In2TeSe (space group Cm, monoclinic), Cm ordering, 56% unlike pairs by PBE+D3(BJ) => energy relative to the Cm order with 48% unlike pairs -2.035 meV/atom
Ga4Al3As7 (space group Cm), Cm order with 52% unlike pairs by r2SCAN => energy relative to the Cm order with 48% unlike pairs 0.305 meV/atom